Computed values

- aluminum arsenide (AlAs), Na(Al) center: DD-RSH-CAM shortest Na–As bond length, q = +1 2.81 Å, displacement of Na from the lattice site in charge state +1 0.86 Å, shortest Na–As bond length, q = 0 2.72 Å, displacement of Na from the lattice site in charge state 0 0.67 Å, shortest Na–As bond length, q = -1 2.64 Å, displacement of Na from the lattice site in charge state -1 0.32 Å